First-principles data

With r²SCAN, we obtain for intermetallic Zr2Co2Au (space group P4/mbm, no. 127) a volume-normalised absorption cross-section of a small spherical particle in water over 400–700 nm of 12 μm²/μm³ and a volume-normalised absorption cross-section of a small spherical particle in water over 700–1350 nm of 4.4 μm²/μm³.